Simulation summary

At the HISS level, interstitial H near the interface of SiO₂ on Si₀.₅Ge₀.₅(001) strained to Si (0.6 Å into the amorphous SiO2 from interface 1, bonded to 1 Si at charge +1, bonded to 1 Si at charge -1) (remark: one site in one model; shallow levels aren't counted; includes a wider rearrangement of the stack; its rebonding leaves an atom further out short of a bond) shows a most stable defect charge state with the Fermi energy at the valence-band maximum of Si₀.₅Ge₀.₅ of 1 e and a q (EF at Si₀.₅Ge₀.₅ CBM) of 0.00 e.